| Formula | Case | Method | Remark | log10 of the net rate per site in s⁻¹ at 150 °C, for this reaction in the absence of competing ones | log10 of the net rate per site in s⁻¹ at 250 °C, for this reaction in the absence of competing ones | log10 of the net rate per site in s⁻¹ at 350 °C, for this reaction in the absence of competing ones | log10 of the net rate per site in s⁻¹ at 450 °C, for this reaction in the absence of competing ones |
|---|---|---|---|---|---|---|---|
| SiOCH model surface of methylated a-SiO₂ (2.8 Si-CH₃/nm², 1.4 OH/nm²) | reaction O-H* + butanal → O-(butanal·H)*, 1.45 nm² cell, gas at 10 Pa | transition-state theory on r²SCAN+rVV10 | this method missed its lab check on sticking probabilities; one patch of a glass that a learned potential made; the product can fall back, so it assumes a further step that takes 1 s; the slab may have a lower form | -12.2 | -10.1 | -9.0 | -9.6 |